crystal  case  theory  remark  bond length C-O [Å]  bond length C-W [Å]  shortest bond length C-Ru (to the surface) [Å]  longest bond length C-Ru (to the surface) [Å]  height above the adsorbate-free surface's top heavy atom [Å]
bare Ru(0001)  C atom (in C5O5W; bonded to O and W, and to 2 Ru of the surface) of the adsorbed product of the step W(CO)6 → W(CO)5* + CO*, coverage 0.99 per nm²  r2SCAN+rVV10  the product may have lower forms  1.22  2.09  2.17  2.36  1.8